- tetragonal Si2C [I-4m2, No. 119], bismuth replacing silicon (next to 4 C), 1-in-20 replacement: r²SCAN+SOC substitution energy 4.43 eV
- cubic Na5Li3 [Im-3m, No. 229], hafnium replacing sodium (next to 8 Na), 1-in-20 replacement: SevenNet-0 (machine-learned potential) substitution energy 3.08 eV
- tetragonal Pd9NiSn2 [P4/mmm, No. 123], lead replacing tin, 1-in-4 replacement: DFT (PBEsol) (remark: doubtful) substitution energy 1.06 eV
- tetragonal Ni2B [I4/mcm, No. 140], scandium replacing nickel, 1-in-16 replacement: optB88-vdW (remark: doubtful: it includes the strain energy of another functional's geometry) substitution energy -0.50 eV
- tetragonal Zr4AuIn3 [P4/mmm, No. 123], hafnium replacing zirconium (next to 8 In and 4 Zr), 1-in-16 replacement: HSE06 hybrid DFT substitution energy 0.37 eV
- Zr3CoNiSi3 [Amm2], Au substituting for Ni, 1 in 6: r²SCAN+rVV10 substitution energy 0.97 eV
- HfPdZn4 [P6/mmm], Cd substituting for Zn, 1 in 24: PET-OMat-S (machine-learned potential) substitution energy 0.62 eV
- orthorhombic MgTa2S4 [Imm2, No. 44], antimony replacing sulfur (4-fold site), 1-in-20 replacement: PET-MAD-S 1.6 (machine-learned potential) substitution energy 2.92 eV
- rhombohedral HfPd4Al3 [R-3m, No. 166], tantalum replacing hafnium, 1-in-4 replacement: r2SCAN meta-GGA substitution energy 1.41 eV
- InGeS3, zinc replacing indium in a sheet, 1-in-8 replacement: DFT (PBEsol) substitution energy 1.33 eV
- hexagonal VS [P-6m2, No. 187], titanium replacing vanadium, 1-in-18 replacement: DFT-LDA (remark: doubtful: it includes the strain energy of another functional's geometry) substitution energy -0.99 eV
- ilmenite-type ZnGeO3, niobium replacing zinc, 1-in-8 replacement: r2SCAN meta-GGA substitution energy 1.27 eV
- trigonal GaAl5As5Sb [P3m1, No. 156], phosphorus replacing antimony, 1-in-4 replacement: DFT-LDA (remark: doubtful: it includes the strain energy of another functional's geometry) substitution energy -1.14 eV
- monoclinic H2FePO5 [C2/c, No. 15], nickel replacing iron, 1-in-4 replacement: DFT (PBEsol) (remark: not the ground state; doubtful: the cell isn't fully relaxed) substitution energy 1.38 eV
- orthorhombic In7AlP2As6 [Pmm2, No. 25], antimony replacing phosphorus (next to 4 In), 1-in-4 replacement: DFT-LDA (remark: doubtful: it includes the strain energy of another functional's geometry) substitution energy 0.56 eV
- HfZrV4 [F-43m], Ta substituting for Hf, 1 in 4: optB88-vdW (remark: doubtful: it includes the strain energy of another functional's geometry) substitution energy -0.21 eV
- Mg2CuGaSe4 [I-42m], I substituting for Se, 1 in 20: r²SCAN+D3(BJ)-ATM (remark: doubtful: it includes the strain energy of another functional's geometry) substitution energy 1.62 eV
- Hf2Zr2C3 [P-1], B substituting for C (next to 3 Hf and 3 Zr), 1 in 12: r2SCAN meta-GGA substitution energy 1.22 eV
- trigonal Y3Au2Al3 [P31m, No. 157], cadmium replacing gold, 1-in-6 replacement: DFT (PBEsol) substitution energy 1.38 eV
- rhombohedral CoOsF6 [R-3, No. 148], gold replacing cobalt, 1-in-4 replacement: DFT (PBEsol) (remark: doubtful: two programs disagree under PBEsol) substitution energy 2.56 eV
- monoclinic Ag2ZnSiO4 [Pc, No. 7], rhodium replacing zinc, 1-in-4 replacement: DFT (PBEsol) substitution energy 4.22 eV
- trigonal BiSb5Se2Te7 [P3m1, No. 156], arsenic replacing selenium (3-fold site), 1-in-6 replacement: rVV10 (remark: doubtful) substitution energy 0.79 eV
- orthorhombic P4N6O [Pnnm, No. 58], arsenic replacing phosphorus (next to 4 N), 1-in-16 replacement: r2SCAN meta-GGA (remark: doubtful) substitution energy 3.21 eV
- chalcopyrite ZnGeP2, copper replacing germanium, 1-in-8 replacement: HSE06 hybrid DFT (remark: doubtful: it includes the strain energy of another functional's geometry) substitution energy 2.82 eV
- tetragonal Nb3Au2 [I4/mmm, No. 139], molybdenum replacing niobium (next to 2 Au and 12 Nb), 1-in-15 replacement: HSE06 hybrid DFT substitution energy 0.00 eV
- trigonal La3Au2Ag3 [P31m, No. 157], palladium replacing gold, 1-in-6 replacement: r2SCAN meta-GGA substitution energy -0.01 eV
- orthorhombic SrSnO3 [Imma, No. 74], silicon replacing oxygen (3-fold site), 1-in-18 replacement: HSE06 hybrid DFT substitution energy 8.23 eV
- monoclinic Hg6SeTe5 [P2, No. 3], iodine replacing tellurium (site 1 of 3), 1-in-10 replacement: r²SCAN+SOC (remark: doubtful: it includes the strain energy of another functional's geometry) substitution energy 0.21 eV
- thortveitite-type In2Si2O7, mercury replacing indium, 1-in-6 replacement: r²SCAN+rVV10 substitution energy 5.34 eV
- rhombohedral Pb4SnSSe4 [R3m, No. 160], phosphorus replacing sulfur, 1-in-4 replacement: SOGGA (remark: doubtful: it includes the strain energy of another functional's geometry) substitution energy 1.30 eV
- monoclinic GaAlAsSb [Cm, No. 8], germanium replacing gallium (site 1 of 3), 1-in-9 replacement: HSE06 hybrid DFT (remark: doubtful: it includes the strain energy of another functional's geometry) substitution energy 1.40 eV
- RbNaPtAs2 [Cmcm], Se substituting for As, 1 in 16: r²SCAN+rVV10 substitution energy -0.30 eV